First-principles data

When tetragonal ordered Sn0.5Ge0.5O2 (I4_1md) (at T = 600 K) is calculated with r2SCAN meta-GGA, the phonon thermal conductivity along the a axis is 6.5 W/(m·K), the b-axis lattice thermal conductivity is 6.5 W/(m·K) and the κ_L,c is 11 W/(m·K).